Relaxed structures from a DFT study of As on N's site at the threading mixed (a+c) dislocation in AlN (P63mc)

They can include metastable forms and reference structures, such as a clean host or a free molecule. Learned potentials proposed many of the starting structures, and made any amorphous part.

The defect in the dipole's cell (Al336AsN335, charge -2), relaxed in r2SCAN:
672
Lattice="18.421 -18.8895 1.8583 18.7425 18.8895 -2.6399 0 0 9.9566" pbc="T T T"
N 13.579 11.743 -1.639
N 22.916 11.653 -1.538
Al 27.495 7.222 -1.418
N 16.741 11.746 -1.437
N 19.861 11.695 -1.405
Al 25.949 9.845 -1.271
N 21.612 14.374 -1.257
N 18.566 14.416 -1.192
N 15.444 14.526 -1.229
Al 26.064 4.575 -1.08
Al 24.438 7.205 -1.095
Al 13.519 9.915 -1.131
Al 15.117 7.199 -0.994
Al 22.886 9.869 -0.998
Al 24.48 12.516 -1.011
N 20.43 17.106 -0.951
Al 23.021 4.528 -0.876
Al 18.26 7.218 -0.885
Al 21.367 7.205 -0.92
Al 16.667 9.927 -0.921
Al 19.798 9.897 -0.88
Al 15.179 12.68 -0.871
N 17.357 17.184 -0.932
Al 31.346 1.263 -0.757
Al 16.824 4.518 -0.808
Al 19.944 4.524 -0.79
Al 18.331 12.605 -0.755
Al 21.43 12.57 -0.804
Al 24.792 1.87 -0.743
Al 34.497 1.021 -0.646
Al 18.651 1.826 -0.605
Al 21.728 1.829 -0.649
Al 17.06 15.355 -0.55
Al 20.132 15.291 -0.54
N 31.884 4.683 -0.29
Al 18.937 18.02 -0.249
Al 28.278 -3.314 -0.129
Al 9.439 0.457 -0.076
Al 33.413 3.704 -0.101
N 7.096 4.416 -0.017
Al 6.559 0.781 0.058
Al 3.505 0.871 0.07
Al 13.171 -3.684 0.228
N 29.013 4.614 0.327
N 8.832 7.098 0.3
Al 5.432 3.54 0.387
N 10.376 4.269 0.481
N 27.453 7.236 0.463
N 10.407 9.919 0.468
N 8.735 -4.676 0.639
Al 8.619 3.438 0.602
N 25.911 9.873 0.613
Al 11.769 -6.383 0.707
Al 30.372 -6.236 0.67
Al 30.586 3.793 0.743
Al 7.192 6.213 0.694
N 11.964 7.111 0.659
N 7.187 -7.285 0.795
N 26.047 4.564 0.801
N 24.417 7.211 0.792
N 13.552 9.899 0.78
Al 29.034 6.37 0.885
N 15.134 7.175 0.917
N 22.863 9.887 0.893
N 24.433 12.556 0.876
Al 10.261 -9.034 0.974
Al 10.284 -3.881 1.008
N 32.712 -1.494 0.96
N 27.887 1.964 1.036
N 13.667 4.41 0.959
N 23.021 4.523 1.016
Al 10.361 6.131 1.043
N 18.27 7.208 1.018
N 21.363 7.205 0.975
Al 27.483 8.99 1.037
N 16.682 9.921 0.989
N 19.793 9.905 1.019
N 15.212 12.678 1.038
N 31.349 1.478 1.142
N 16.842 4.493 1.098
N 19.955 4.512 1.109
N 18.323 12.624 1.148
N 21.401 12.598 1.092
Al 8.756 -6.425 1.207
N 5.853 -4.583 1.178
N 29.521 -0.533 1.218
N 21.739 1.816 1.249
N 24.795 1.863 1.15
Al 11.945 8.98 1.206
Al 32.405 -3.318 1.271
N 26.527 -0.736 1.349
N 34.5 1.083 1.261
N 12.486 1.617 1.32
N 15.582 1.767 1.298
N 18.666 1.807 1.295
Al 25.988 6.343 1.29
N 17.033 15.389 1.34
N 23.516 -0.879 1.431
Al 27.629 3.749 1.352
Al 13.554 6.261 1.42
Al 24.419 8.98 1.368
Al 13.585 11.744 1.39
N 20.088 15.332 1.353
N 7.807 -1.974 1.501
N 17.399 -0.912 1.542
N 20.463 -0.897 1.483
Al 12.145 3.447 1.532
Al 22.926 6.313 1.526
Al 15.097 9.006 1.48
N 28.1 -3.275 1.644
N 4.753 -1.836 1.617
N 11.309 -1.332 1.625
N 14.328 -0.991 1.622
Al 34.315 -0.75 1.635
Al 24.594 3.655 1.596
Al 16.716 6.312 1.597
Al 19.837 6.316 1.625
Al 18.233 9.014 1.596
Al 21.341 8.991 1.557
Al 22.93 11.648 1.552
Al 16.726 11.727 1.648
N 18.899 18.063 1.649
N 22.326 -14.387 1.707
N 19.213 -14.335 1.723
Al 7.407 -3.755 1.738
N 19.187 -3.608 1.716
N 22.238 -3.611 1.664
N 25.26 -3.586 1.656
Al 31.288 -0.511 1.678
Al 15.307 3.588 1.707
Al 21.53 3.62 1.719
Al 19.854 11.688 1.677
N 20.906 -6.32 1.838
N 16.145 -3.631 1.844
N 9.41 0.488 1.787
Al 26.392 1.047 1.784
Al 29.497 1.316 1.81
Al 18.435 3.618 1.756
N 33.389 3.797 1.774
Al 21.589 14.357 1.827
Al 15.422 14.475 1.797
N 16.156 -14.268 1.88
N 20.927 -11.689 1.86
N 24.074 -11.738 1.918
N 19.417 -8.996 1.939
N 22.531 -9.028 1.906
N 17.823 -6.309 1.939
N 24.019 -6.33 1.856
N 6.566 0.819 1.947
Al 20.244 0.914 1.933
Al 23.322 0.931 1.869
Al 18.519 14.405 1.873
Al 18.848 -17.969 1.955
N 17.833 -11.647 1.964
N 25.68 -9.033 2.027
N 27.182 -6.258 2.018
Al 4.431 -3.645 1.999
Al 28.135 -1.549 2.007
Al 14.108 0.839 1.998
N 3.524 0.9 1.969
Al 17.169 0.904 1.968
Al 33.011 2.018 2.008
N 16.337 -8.981 2.12
N 13.142 -3.758 2.093
Al 22.039 -1.794 2.116
Al 25.119 -1.753 2.062
Al 17.321 17.135 2.15
Al 20.395 17.08 2.126
Al 20.733 -15.295 2.213
N 14.77 -11.607 2.245
N 14.769 -6.343 2.174
Al 18.974 -1.798 2.172
Al 11.168 0.526 2.171
Al 17.667 -15.252 2.293
Al 20.749 -4.509 2.332
Al 23.812 -4.501 2.32
Al 15.919 -1.822 2.264
Al 9.484 -1.479 2.33
Al 6.358 -1.017 2.285
N 5.453 3.573 2.294
Al 19.371 -12.582 2.443
Al 22.47 -12.616 2.415
N 13.267 -8.978 2.444
Al 17.706 -4.508 2.428
Al 26.915 -4.389 2.362
Al 12.884 -1.97 2.388
Al 3.267 -0.922 2.35
Al 20.972 -9.906 2.493
Al 24.096 -9.927 2.532
Al 19.385 -7.205 2.499
Al 22.479 -7.219 2.453
Al 25.631 -7.188 2.541
N 8.633 3.44 2.491
N 30.433 3.737 2.519
Al 16.315 -12.541 2.637
Al 17.893 -9.884 2.607
N 11.718 -6.349 2.585
N 30.487 -6.173 2.605
Al 14.704 -4.556 2.642
Al 8.192 1.599 2.65
N 7.215 6.223 2.603
N 11.73 -11.604 2.666
Al 27.242 -9.935 2.739
Al 16.334 -7.208 2.679
Al 5.114 1.744 2.659
Al 2.032 1.804 2.666
N 10.155 -3.665 2.776
Al 31.964 4.622 2.821
N 28.962 6.355 2.766
Al 14.839 -9.862 2.875
N 10.211 -9.003 2.855
Al 28.823 -7.076 2.872
N 27.432 8.972 2.921
Al 13.298 -12.495 3.043
Al 13.295 -7.219 3.006
Al 7.094 4.378 3.044
N 10.412 6.123 2.965
N 8.701 -6.367 3.085
Al 11.707 -4.564 3.104
N 11.978 8.95 3.126
N 32.341 -3.383 3.166
N 27.525 3.683 3.219
N 25.931 6.315 3.176
Al 11.791 -9.868 3.265
N 13.584 6.238 3.331
N 24.382 8.966 3.256
N 13.681 11.659 3.295
N 12.133 3.449 3.427
N 22.887 6.291 3.42
Al 8.798 7.09 3.356
N 15.136 8.975 3.391
N 22.918 11.653 3.441
Al 10.27 -7.261 3.452
N 34.282 -0.737 3.518
N 31.302 -0.516 3.543
N 24.531 3.617 3.487
Al 29.106 4.602 3.451
N 16.721 6.288 3.501
N 19.817 6.297 3.525
N 18.24 9.007 3.498
N 21.327 8.984 3.452
Al 10.369 9.906 3.515
N 7.306 -3.668 3.602
N 15.288 3.562 3.614
N 21.484 3.591 3.617
Al 10.412 4.301 3.564
Al 27.496 7.221 3.561
N 16.759 11.733 3.556
N 19.868 11.694 3.574
N 26.35 1.006 3.686
N 29.48 1.29 3.697
N 18.404 3.59 3.66
Al 11.945 7.127 3.719
Al 25.949 9.845 3.707
N 21.618 14.375 3.719
N 15.57 14.5 3.682
Al 8.853 -4.633 3.759
Al 30.689 -4.196 3.755
N 20.199 0.881 3.833
N 23.271 0.899 3.771
N 18.583 14.423 3.773
N 18.864 -17.934 3.859
Al 7.235 -7.27 3.893
N 4.367 -3.597 3.888
N 28.107 -1.547 3.898
N 14.082 0.801 3.893
N 17.133 0.868 3.867
N 33.011 2.044 3.887
Al 26.065 4.576 3.9
Al 24.438 7.205 3.884
Al 13.546 9.881 3.867
N 21.994 -1.827 4.017
N 25.069 -1.78 3.971
Al 32.666 -1.614 3.989
N 11.149 0.554 4.045
Al 13.645 4.456 4.022
Al 15.124 7.185 3.989
Al 22.887 9.87 3.98
Al 24.481 12.516 3.967
N 20.428 17.109 4.027
N 20.751 -15.267 4.115
N 18.929 -1.833 4.07
Al 27.856 2.017 4.131
Al 23.02 4.53 4.104
Al 18.262 7.215 4.094
Al 21.368 7.205 4.058
Al 16.674 9.92 4.062
Al 19.801 9.896 4.098
Al 15.19 12.689 4.107
N 17.35 17.176 4.056
N 17.674 -15.214 4.188
N 20.719 -4.534 4.23
N 23.805 -4.527 4.224
N 15.876 -1.863 4.16
N 9.428 -1.376 4.23
N 6.304 -0.961 4.187
N 3.219 -0.873 4.249
Al 31.351 1.259 4.225
Al 24.789 1.875 4.239
Al 16.826 4.513 4.172
Al 19.944 4.524 4.188
Al 18.338 12.611 4.219
Al 21.433 12.571 4.174
N 19.37 -12.56 4.339
N 22.48 -12.596 4.317
Al 5.863 -4.604 4.277
N 17.661 -4.538 4.32
N 26.908 -4.454 4.273
N 12.865 -2.027 4.266
Al 29.55 -0.534 4.317
Al 34.48 0.989 4.334
Al 21.728 1.829 4.329
N 20.963 -9.9 4.391
N 24.099 -9.929 4.439
N 19.355 -7.215 4.394
N 22.463 -7.229 4.355
Al 12.489 1.686 4.391
Al 15.569 1.798 4.375
Al 18.652 1.825 4.373
Al 20.141 15.291 4.436
N 16.301 -12.51 4.523
N 17.87 -9.875 4.498
N 25.626 -7.218 4.454
N 14.639 -4.593 4.524
Al 23.519 -0.866 4.508
Al 26.547 -0.746 4.456
N 8.143 1.662 4.54
Al 17.089 15.345 4.467
Al 17.37 -17.023 4.579
N 16.288 -7.22 4.567
Al 28.447 -3.362 4.555
Al 7.751 -2.047 4.601
Al 17.389 -0.888 4.621
Al 20.456 -0.881 4.562
N 1.994 1.847 4.565
N 5.077 1.791 4.558
N 27.26 -9.962 4.653
Al 22.252 -3.592 4.745
Al 25.335 -3.549 4.74
Al 4.718 -1.867 4.695
Al 11.281 -1.211 4.721
Al 14.318 -0.948 4.699
N 31.877 4.668 4.688
Al 18.933 18.021 4.731
Al 19.245 -14.37 4.807
Al 22.342 -14.416 4.782
N 14.8 -9.862 4.76
N 28.837 -7.138 4.775
Al 19.188 -3.592 4.798
N 13.258 -12.488 4.92
Al 20.941 -11.7 4.939
N 13.236 -7.244 4.889
Al 20.907 -6.305 4.914
Al 24.019 -6.305 4.922
Al 16.15 -3.606 4.931
Al 9.438 0.456 4.903
Al 33.413 3.695 4.874
Al 16.21 -14.31 4.973
Al 24.067 -11.746 4.987
Al 19.431 -8.993 5.021
Al 22.53 -9.019 4.981
Al 17.833 -6.297 5.023
N 11.621 -4.644 4.97
Al 6.556 0.78 5.036
Al 3.501 0.87 5.048
N 7.091 4.41 4.959
Al 17.867 -11.662 5.051
N 11.743 -9.884 5.145
Al 25.661 -9.022 5.094
Al 27.168 -6.226 5.073
Al 16.366 -8.981 5.21
Al 13.171 -3.684 5.207
Al 14.827 -11.63 5.341
N 10.211 -7.29 5.33
Al 14.792 -6.326 5.269
N 29.019 4.594 5.313
N 8.821 7.078 5.272
Al 5.428 3.537 5.365
N 27.454 7.229 5.441
N 10.37 9.851 5.427
Al 13.311 -8.995 5.54
N 10.375 4.264 5.458
Al 30.519 -6.353 5.578
N 8.735 -4.675 5.617
N 31.114 -4.509 5.638
Al 8.617 3.435 5.578
N 11.963 7.104 5.636
N 25.912 9.87 5.592
Al 11.77 -6.383 5.686
Al 30.59 3.76 5.737
Al 7.184 6.202 5.672
Al 11.789 -11.636 5.767
N 7.188 -7.285 5.773
N 26.053 4.553 5.781
N 24.42 7.207 5.77
N 13.534 9.919 5.78
N 32.678 -1.529 5.853
N 13.668 4.409 5.938
Al 29.035 6.358 5.862
N 15.131 7.18 5.899
N 22.864 9.884 5.872
N 24.435 12.555 5.855
Al 10.261 -9.033 5.953
Al 10.285 -3.881 5.985
N 27.895 1.934 6.019
N 23.027 4.515 5.996
Al 10.358 6.125 6.02
N 18.269 7.21 5.997
N 21.365 7.202 5.954
Al 27.484 8.984 6.015
N 16.676 9.925 5.969
N 19.794 9.901 5.997
N 15.17 12.701 6.026
N 31.339 1.476 6.121
N 24.814 1.839 6.135
N 16.842 4.494 6.078
N 19.957 4.511 6.088
N 18.324 12.621 6.123
N 21.403 12.595 6.071
Al 8.756 -6.424 6.185
N 5.855 -4.582 6.156
N 29.557 -0.589 6.204
N 34.485 1.056 6.235
N 21.744 1.814 6.228
Al 11.932 8.971 6.185
Al 32.543 -3.416 6.268
N 26.582 -0.818 6.345
N 12.487 1.616 6.298
N 15.583 1.767 6.277
N 18.668 1.807 6.273
Al 27.631 3.727 6.333
Al 25.99 6.335 6.269
Al 24.42 8.977 6.346
N 20.116 15.33 6.333
N 23.534 -0.885 6.408
Al 13.553 6.261 6.399
Al 13.499 11.808 6.393
N 17.115 15.377 6.367
N 17.334 -16.987 6.476
N 7.807 -1.973 6.479
N 17.402 -0.912 6.52
N 20.47 -0.897 6.461
Al 12.145 3.447 6.511
Al 22.928 6.308 6.504
Al 15.086 9.021 6.457
Al 21.342 8.988 6.535
Al 22.932 11.645 6.53
N 22.268 -3.609 6.644
N 25.357 -3.58 6.642
N 28.484 -3.511 6.591
N 4.753 -1.835 6.595
N 11.309 -1.332 6.603
N 14.329 -0.991 6.6
Al 34.279 -0.795 6.624
Al 24.602 3.64 6.575
Al 16.714 6.315 6.576
Al 19.837 6.316 6.603
Al 18.228 9.018 6.574
Al 16.705 11.74 6.608
N 18.92 18.071 6.626
N 22.323 -14.39 6.685
N 19.209 -14.338 6.702
Al 7.409 -3.755 6.716
N 19.198 -3.608 6.695
Al 31.316 -0.57 6.679
Al 15.307 3.588 6.686
Al 18.436 3.619 6.735
Al 21.532 3.618 6.697
N 33.39 3.79 6.748
Al 19.852 11.682 6.652
N 20.925 -11.69 6.838
N 20.909 -6.318 6.815
N 24.023 -6.327 6.828
N 16.149 -3.631 6.822
N 9.41 0.488 6.765
Al 23.327 0.926 6.849
Al 26.415 0.999 6.765
Al 29.501 1.268 6.788
Al 21.606 14.353 6.807
Al 15.443 14.526 6.802
Al 18.841 -17.974 6.935
N 16.155 -14.271 6.857
N 24.069 -11.742 6.896
N 17.831 -11.647 6.942
N 19.417 -8.995 6.917
N 22.529 -9.026 6.884
N 17.824 -6.308 6.917
Al 28.211 -1.669 6.948
N 6.566 0.819 6.925
N 3.522 0.901 6.947
Al 17.17 0.903 6.947
Al 20.247 0.914 6.912
Al 18.565 14.391 6.865
N 25.67 -9.043 7.006
N 27.165 -6.295 6.982
Al 4.435 -3.645 6.976
Al 14.109 0.839 6.977
Al 33.008 2.009 6.988
N 16.336 -8.982 7.099
N 13.144 -3.759 7.072
Al 22.048 -1.793 7.096
Al 25.125 -1.756 7.057
Al 11.168 0.526 7.149
Al 17.341 17.147 7.118
Al 20.407 17.08 7.103
Al 20.73 -15.298 7.192
N 14.769 -11.612 7.224
N 14.77 -6.344 7.152
Al 30.106 -4.415 7.241
Al 15.921 -1.822 7.242
Al 18.979 -1.798 7.151
Al 17.662 -15.259 7.271
Al 20.766 -4.507 7.309
Al 23.856 -4.498 7.29
Al 26.984 -4.426 7.319
Al 9.484 -1.478 7.308
Al 6.358 -1.016 7.263
Al 3.267 -0.921 7.329
N 5.452 3.572 7.272
Al 19.369 -12.584 7.422
Al 22.466 -12.619 7.393
N 13.266 -8.981 7.423
Al 22.48 -7.214 7.431
N 30.311 -6.369 7.417
Al 17.712 -4.507 7.406
Al 12.885 -1.971 7.367
Al 20.971 -9.906 7.471
Al 24.088 -9.932 7.511
Al 19.386 -7.203 7.477
Al 25.612 -7.198 7.522
N 8.631 3.439 7.468
N 30.438 3.737 7.517
Al 16.315 -12.544 7.616
N 11.73 -11.61 7.645
Al 17.893 -9.884 7.585
N 11.718 -6.35 7.563
Al 14.706 -4.556 7.62
Al 8.191 1.599 7.628
Al 5.114 1.744 7.638
Al 2.03 1.804 7.644
N 7.212 6.22 7.581
Al 27.219 -9.971 7.717
Al 16.335 -7.208 7.657
N 28.962 6.357 7.742
N 10.212 -9.006 7.833
Al 28.735 -7.201 7.833
N 10.157 -3.665 7.754
Al 31.969 4.623 7.801
Al 14.838 -9.865 7.853
N 10.41 6.12 7.943
N 27.431 8.972 7.898
Al 13.296 -12.506 8.02
Al 13.296 -7.22 7.984
N 32.72 -3.153 8.038
Al 7.094 4.377 8.024
N 8.702 -6.369 8.063
Al 11.709 -4.565 8.082
N 11.965 8.948 8.104
Al 11.791 -9.873 8.243
N 27.524 3.677 8.198
N 25.931 6.314 8.154
N 24.381 8.965 8.234
N 13.582 6.241 8.309
Al 8.796 7.086 8.339
Al 10.271 -7.263 8.43
N 12.133 3.45 8.405
Al 29.101 4.607 8.424
N 22.887 6.29 8.398
N 15.119 9.001 8.364
N 21.325 8.984 8.43
N 34.323 -0.68 8.514
N 24.533 3.613 8.464
Al 10.414 4.301 8.543
N 16.715 6.296 8.479
N 19.815 6.299 8.503
N 18.235 9.012 8.477
Al 10.359 9.898 8.509
N 7.31 -3.668 8.58
N 31.329 -0.519 8.551
N 15.288 3.564 8.592
N 18.403 3.592 8.638
N 21.484 3.591 8.595
Al 8.856 -4.635 8.736
N 23.272 0.894 8.748
N 26.356 0.989 8.657
N 29.471 1.261 8.667
Al 11.944 7.128 8.698
N 18.86 -17.935 8.835
N 28.123 -1.627 8.836
N 17.133 0.869 8.845
N 20.199 0.881 8.811
Al 7.237 -7.272 8.871
N 4.377 -3.598 8.866
N 14.083 0.802 8.871
N 33.01 2.057 8.869
N 18.93 -1.833 9.048
N 21.995 -1.828 8.995
N 25.07 -1.788 8.955
Al 32.732 -1.596 8.989
N 11.15 0.554 9.023
Al 13.645 4.458 8.999
N 20.749 -15.268 9.093
N 15.876 -1.863 9.137
Al 27.858 2.012 9.105
N 17.67 -15.22 9.163
N 20.718 -4.535 9.205
N 23.803 -4.533 9.186
N 26.916 -4.472 9.212
N 12.866 -2.027 9.244
N 9.43 -1.376 9.208
N 6.308 -0.961 9.165
N 3.228 -0.872 9.228
N 19.368 -12.562 9.317
N 22.478 -12.597 9.296
N 22.46 -7.229 9.333
Al 5.869 -4.606 9.255
N 17.661 -4.538 9.297
Al 29.55 -0.563 9.293
N 20.961 -9.901 9.37
N 24.096 -9.931 9.418
N 19.354 -7.215 9.372
N 25.617 -7.218 9.436
Al 26.561 -0.757 9.423
Al 12.49 1.687 9.369
Al 15.569 1.8 9.353
N 16.302 -12.513 9.501
N 17.87 -9.876 9.476
N 16.288 -7.22 9.545
N 14.639 -4.593 9.502
Al 20.456 -0.881 9.541
Al 23.519 -0.868 9.494
N 8.145 1.664 9.518
N 2.001 1.85 9.543
N 5.081 1.793 9.537
Al 17.36 -17.033 9.553
N 27.25 -9.976 9.636
Al 7.753 -2.048 9.579
Al 17.39 -0.888 9.599
N 14.801 -9.861 9.738
As 30.526 -4.057 9.674
Al 22.252 -3.596 9.721
Al 25.326 -3.565 9.723
Al 4.724 -1.868 9.673
Al 11.282 -1.211 9.699
Al 14.318 -0.948 9.677
Al 19.242 -14.373 9.784
Al 22.341 -14.417 9.76
N 28.786 -7.191 9.763
Al 19.188 -3.592 9.775
N 13.26 -12.489 9.896
Al 20.94 -11.701 9.917
N 13.236 -7.244 9.867
Al 20.906 -6.305 9.893
Al 24.014 -6.304 9.905
N 11.62 -4.644 9.948
Al 16.15 -3.606 9.909
Al 16.21 -14.314 9.95
Al 17.867 -11.663 10.029
Al 24.066 -11.747 9.966
Al 19.43 -8.993 9.999
Al 22.529 -9.019 9.959
Al 17.832 -6.296 10.001
N 11.743 -9.885 10.124
Al 25.66 -9.023 10.073
Al 27.165 -6.23 10.065
Al 16.366 -8.981 10.188
Al 14.792 -6.326 10.247
Al 14.827 -11.63 10.317
N 10.211 -7.29 10.308
Al 13.311 -8.995 10.518
Al 11.79 -11.637 10.744
N 17.348 -16.971 11.451
